* Si$_{2}$ON$_{2}$ (Cmc2$_{1}$), point defect La$_{\mathrm{Si}}$: DD-RSH-CAM (-1/0) thermodynamic transition level above the valence band edge 3.17 eV, (-1/0) thermodynamic transition level below the conduction band edge 4.96 eV